{"formula": "GaP", "case": "Mn_{Ga} center, global-minimum configuration found for each charge state", "xc": "hybrid DFT (HSE06)", "remark": "it may have changed its form; not checked against measurements", "ΔE_form (-1% strain, uniaxial stress ∥ [110], q = 0, most stable orientation) [meV]": -45}
{"formula": "elementary step RuOF3* + * → RuF3* + O* on Ru(0001)", "xc": "rev-vdW-DF2", "Ru-O bond length in the transition state (breaking bond) [Å]": 2.30, "transition-state imaginary-mode wavenumber with immobile slab atoms, sign dropped [cm^-1]": 255, "Q_ads^TS (Bader, net) [e]": -1.48, "E_ZPE(TS) − E_ZPE(IS) [eV]": -0.03}
{"formula": "gas-phase dissociation Ir(iPr-amd)(CO)2⁻ → Ir(CO)2⁻ + iPr-amd", "case": "iPr-amd: N,N'-diisopropylacetamidinato", "xc": "ωB97M-V//ωB97X-D3(BJ)", "remark": "not checked against measurements", "fragmentation energy at 0 K [eV]": 2.84}
{"formula": "thermal atomic layer deposition of Rh on Rh(211) from Rh(acac)(CO)2 and O3, with the metal precursor dosed first", "case": "doses: 10 Pa for 2 s then 100 Pa for 10 s, with 5 s purges, acac: acetylacetonate", "xc": "a mean-field microkinetic model on RPBE//rev-vdW-DF2 (worse than guessing on published processes)", "remark": "this model missed its lab check; every site acts as a step edge in the model; the precursor already loosens a ligand as it lands; the model has no sink for the precursor's carbon, so any that stays limits growth; saturation is unsure, as dense layers rebuild the surface; self-limited growth; the outcome rests on a by-product's vapour pressure, which is very unsure", "net Rh GPC at 400 °C [atoms/nm²]": 2.3}
{"formula": "La-doped HfO2/SiO2 on Si(001)", "case": "Si atom (bonded to 1 O at 1.66 Å and 2 Si at 2.36 Å; 0.0 Å from the defect's centre; 0.4 Å into the Si from the Si/SiO2 interface at the channel's lower face) at a Si dangling bond (backed by two Si and one O) (charge 0; spin moment 1 μB; 0.4 Å into the Si from the Si/SiO2 interface at the channel's lower face) in a stack", "xc": "hybrid DFT (HSE06)", "remark": "one small model of the interface", "silicon partial atomic charge (IAO scheme, ground state) [e]": 0.54}
{"formula": "reactant complex of the gas-phase oxidative addition NbCp(CO)3 + HCl → NbHCpCl(CO)3", "case": "multiplicity = 1", "xc": "PBE0-D3(BJ)//ωB97X-D3(BJ)", "remark": "not checked against measurements", "ΔH_298 with respect to the isolated reactants [kJ/mol]": -54.1}
{"formula": "3C-SiC", "sg": "F-43m", "case": "Te on C's site", "xc": "r2SCAN with HSE06 band edges", "remark": "a further charge may be stable", "highest stable charge state [e]": 2, "lowest stable charge state q [e]": 0.00}
{"formula": "Al3Sc", "sg": "Pm-3m", "case": "Mn_{Al} center", "xc": "DFT (PBEsol)", "μ_Mn of the defect atom (local, > 0 if aligned with the cell moment) [μB]": 2.86}
{"formula": "step Si(OH)3(N(CH3)2) + HF → CH3(NHCH3) + SiF(OH)3 in aqueous medium", "case": "un-ionized molecules at 1 M in pure water, without explicit solvation", "xc": "DLPNO-CCSD(T)/CBS//B3LYP-D4 plus ωB97M-V/SMD solvation", "remark": "checked against only a few measurements; the continuum hydrates HF too weakly", "ΔG of reaction (25 °C) [kJ/mol]": -97.5}
{"formula": "second transition state in the aqueous cleavage of the Y-O bond of YF2(H2O)-OY(OH)2(H2O) (a cluster model of Y2O3) by H2O2 (keeping its O-O bond)", "case": "3 further explicit waters, etchant at 1 mol/L, a path on which the metal first binds the new group; at this point: Y-O forms and Y-O breaks", "xc": "ωB97M-V/SMD//B3LYP-D4", "Wiberg index of the scissile Y–O bond to the leaving group": 0.07, "central Y atomic charge (IAO) [e]": 1.61, "IAO atomic charge on the departing O atom [e]": -0.86, "Wiberg index for the partially formed Y-O bond": 0.30}
{"formula": "clean W(110) surface", "case": "Mo(CO)6 adsorbed on a full inhibitor layer of benzenethiol (bound by PhSH → C6H5* + S* + ½ H2; 2.0 per nm²), less one molecule per cell,, in-plane cell area 1.48 nm², pressure of the gas 10 Pa", "xc": "transition-state theory on rev-vdW-DF2//r2SCAN+rVV10", "remark": "not checked against measurements; with estimated vibrations", "log10 of the equilibrium fractional coverage by the intact molecule at 250 °C, ignoring reactions": -10.4}
{"formula": "CH3 adsorbed on Al-terminated θ-CuAl2(001) precovered with 2.2 acac per nm²", "case": "1.83 nm² cell, acac: acetylacetonate", "xc": "rev-vdW-DF2", "remark": "this method missed its lab check on clean surfaces; the surface itself rearranges; the layer rearranges into a higher form than its reference, and a lower one may exist; the layer has a lower arrangement that the search missed", "E_ads (negative if bound) [eV]": -2.18}
{"formula": "third transition state in the aqueous cleavage of the P-O bond of PO(OH)2-OPO(OH)2 (a cluster model of phosphosilicate glass) by HF2⁻", "case": "3 further explicit waters, etchant at 1 mol/L, associative path; at this point: P-O breaks and 3 H transfers", "xc": "B3LYP-D4/C-PCM", "P-O bond distance (bond to the leaving group) [Å]": 1.835, "magnitude of the imaginary wavenumber [cm^-1]": 314}
{"formula": "Cl-for-Ru substitution at the Σ5 (210)[001] symmetric tilt grain boundary in RuAl of CsCl type", "case": "Ru-site substitution at the site of greatest compression, GB area per solute 1.19 nm²", "xc": "DFT (r2SCAN)", "remark": "not checked against measurements", "solute segregation energy, referenced to a substitutional site in bulk RuAl (negative values favour segregation) [eV]": 0.14}
{"formula": "the gas-phase dissociative ionization e⁻ + dmbd → CH3CCH2⁺ + CH3CCH2 + 2 e⁻", "case": "parent molecule: 2,3-dimethyl-1,3-butadiene", "xc": "PBE0-D3(BJ)//ωB97X-D3(BJ)", "E_th (thermochemical, 0 K) [eV]": 11.99}
{"formula": "amorphous oxide with a metal composition of In:Ga:Zn = 5:1:6", "case": "O atom (bonded to 2 In and 2 Zn; 3.63 Å from the defect) (the lower in coupling of 2 such) at an O vacancy (charge 0; the missing O was bonded to 2 In and 2 Zn; nearest metals Zn at 1.7 Å, In at 1.8 Å, In at 2.0 Å, Zn at 2.4 Å and Zn at 3.1 Å)", "xc": "DFT (r2SCAN)", "remark": "such values missed their lab check; a learned potential made the glass; the sign means little, as η is near 1", "nuclear quadrupole coupling constant C_Q of ¹⁷O [MHz]": 2.10, "asymmetry η_Q of the quadrupole coupling tensor": 0.96}